DFT results

- AgIn<sub>2</sub>PSe<sub>2</sub> (I-4m2), antisite P on the Se sublattice (P<sub>Se</sub>), defect formation energy minimized over growth conditions: r2SCAN+rVV10 with HSE06 band edges E<sub>form</sub> (E<sub>F</sub> at midgap) 0.78 eV
- hexagonal SnBaSi3O9 (P-6c2), Tm-on-Ba substitution, at the chemical potential limit most favorable to the defect: r2SCAN with HSE06 band edges E<sub>form</sub> (E<sub>F</sub> at midgap) 1.75 eV